Q: What does BEEF-vdW give for AlBrS (space group C2/m, #12)?
A: The wavenumber of the lowest-lying optical phonon at the Brillouin zone centre (negative if imaginary) is 34.52 cm^-1.

Task: estimate the PBEsol result for BaSm2O3 (space group P-3m1).
Answer: net magnetic moment μ 1.91 μB/atom